We ran r²SCAN on NpTlRbF<sub>6</sub> (P-31c) and found that its Np-projected spin moment magnitude from a calculation with spin-orbit coupling is 2.45 μB.

We ran r²SCAN on BaCm<sub>2</sub>O<sub>4</sub> (Pnma) and found that its Cm spin moment magnitude (with SOC) is 6.16 μB.

When In<sub>2</sub>HfSc (P4/mmm) is calculated with r²SCAN, the Sc-projected spin moment magnitude from a calculation with spin-orbit coupling is 0.44 μB.

When CrMg<sub>3</sub>I<sub>8</sub> (C2/m) is calculated with r2SCAN+U+rVV10, the Cr-projected spin moment magnitude from a calculation with spin-orbit coupling is 3.74 μB and the net spin magnetic moment including spin–orbit interaction is 4.01 μB per formula unit.

When NiRhCm<sub>2</sub>O<sub>6</sub> (P2<sub>1</sub>/c) is calculated with r2SCAN+U, the Ni-projected spin moment magnitude from a calculation with spin-orbit coupling is 1.65 μB, the Rh-projected spin moment magnitude from a calculation with spin-orbit coupling is 0.25 μB, the Cm spin moment magnitude (with SOC) is 6.08 μB and the net spin magnetic moment including spin–orbit interaction is 14.67 μB per formula unit.

When PuScNaBr<sub>6</sub> (P-31c) is calculated with r2SCAN+U, the Sc-projected spin moment magnitude from a calculation with spin-orbit coupling is 0.31 μB, the Pu-projected spin moment magnitude from a calculation with spin-orbit coupling is 5.09 μB and the net spin magnetic moment including spin–orbit interaction is 5.86 μB per formula unit.

We ran r²SCAN on ZnAuTi<sub>2</sub> (P4/mmm) and found that its Ti-projected spin moment magnitude from a calculation with spin-orbit coupling is 0.78 μB.

When Al<sub>3</sub>Ti<sub>2</sub>Hf (Cmmm) is calculated with r²SCAN, the Ti-projected spin moment magnitude from a calculation with spin-orbit coupling is 0.49 μB.

When PtCo<sub>3</sub>Sc<sub>4</sub> (R-3m) is calculated with r²SCAN, the Sc-projected spin moment magnitude from a calculation with spin-orbit coupling is 0.28 μB, the Co-projected spin moment magnitude from a calculation with spin-orbit coupling is 1.32 μB and the net spin magnetic moment including spin–orbit interaction is 1.34 μB per formula unit.

When BaNpCl6 (R-3) is calculated with r2SCAN+U, the Np-projected spin moment magnitude from a calculation with spin-orbit coupling is 2.73 μB and the net spin magnetic moment including spin–orbit interaction is 2.87 μB per formula unit.

We ran r2SCAN+rVV10 on PaI<sub>5</sub>Br (Imm2) and found that its Pa-projected spin moment magnitude from a calculation with spin-orbit coupling is 0.00 μB and its net spin magnetic moment including spin–orbit interaction is 0.00 μB per formula unit.

When Ni<sub>2</sub>Rb<sub>2</sub>TeO<sub>6</sub> (C2/m) is calculated with r2SCAN+U, the Ni-projected spin moment magnitude from a calculation with spin-orbit coupling is 1.70 μB.

When KNiSnS3 (P21/m) is calculated with r²SCAN, the Ni-projected spin moment magnitude from a calculation with spin-orbit coupling is 0.77 μB.

When PuPtNaO<sub>6</sub> (P-31c) is calculated with r²SCAN, the Pu-projected spin moment magnitude from a calculation with spin-orbit coupling is 1.14 μB and the net spin magnetic moment including spin–orbit interaction is 0.96 μB per formula unit.

We ran r2SCAN+rVV10 on RbGdHgTe3 (Cmcm) and found that its Gd-projected spin moment magnitude from a calculation with spin-orbit coupling is 7.00 μB.

We ran r²SCAN on ZnIr<sub>4</sub>Y<sub>5</sub> (P4/mmm) and found that its Ir-projected spin moment magnitude from a calculation with spin-orbit coupling is 0.22 μB.

We ran r2SCAN+U on NpNiAgO<sub>6</sub> (P-31c) and found that its Ag-projected spin moment magnitude from a calculation with spin-orbit coupling is 0.48 μB, its Ni-projected spin moment magnitude from a calculation with spin-orbit coupling is 1.41 μB and its net spin magnetic moment including spin–orbit interaction is 0.28 μB per formula unit.

We ran r²SCAN on Al<sub>6</sub>AuGd<sub>2</sub>Si<sub>4</sub> (R-3m) and found that its Gd-projected spin moment magnitude from a calculation with spin-orbit coupling is 7.05 μB and its net spin magnetic moment including spin–orbit interaction is 14.29 μB per formula unit.

When NpY<sub>2</sub>O<sub>6</sub> (Immm) is calculated with r2SCAN+U, the Np-projected spin moment magnitude from a calculation with spin-orbit coupling is 1.04 μB.

When Re<sub>2</sub>RbO<sub>2</sub>F<sub>9</sub> (P2/c) is calculated with r2SCAN+rVV10, the Re-projected spin moment magnitude from a calculation with spin-orbit coupling is 0.34 μB and the net spin magnetic moment including spin–orbit interaction is 0.98 μB per formula unit.

When SnRhSr<sub>2</sub>O<sub>6</sub> (P2<sub>1</sub>/c) is calculated with r²SCAN, the Rh-projected spin moment magnitude from a calculation with spin-orbit coupling is 0.47 μB.

We ran r2SCAN+rVV10 on UTl<sub>3</sub>Se<sub>3</sub> (P2<sub>1</sub>/m) and found that its U-projected spin moment magnitude from a calculation with spin-orbit coupling is 2.34 μB and its net spin magnetic moment including spin–orbit interaction is 2.58 μB per formula unit.

We ran r²SCAN on PtGaCrO6 (P42nm) and found that its Pt-projected spin moment magnitude from a calculation with spin-orbit coupling is 0.17 μB, its Cr-projected spin moment magnitude from a calculation with spin-orbit coupling is 1.53 μB and its net spin magnetic moment including spin–orbit interaction is 1.03 μB per formula unit.

When Ta2NiRh5 (Pbam) is calculated with r²SCAN, the Ni-projected spin moment magnitude from a calculation with spin-orbit coupling is 0.14 μB and the net spin magnetic moment including spin–orbit interaction is 0.25 μB per formula unit.